Simulation summary

According to r²SCAN+rVV10, a 3-atom Bi cluster on a free monolayer of MoS2, with one top S in 16 missing (lowest flat-lying form) (remark: the flat form isn't level) has a shortest Bi-Bi distance in the cluster of 2.88 Å, a minimum distance to surface S atoms of 2.99 Å, a Q_Bader of the cluster of 0.59 e, a cluster net spin magnetic moment from Hirshfeld analysis of 0.0 μB and an E_adh (vs. isolated cluster at its as-adsorbed geometry, positive if bound) of 1.52 eV.